Computed values

Task: estimate the GGA-PBEsol result for Ti₃Nb₃SnSb (titanium niobium tin antimonide) [R3] (in the unit cell of Zr₃Nb₃SnSb).
Answer: density of states within about 0.2 eV of the Fermi energy 1.582 states/eV per atom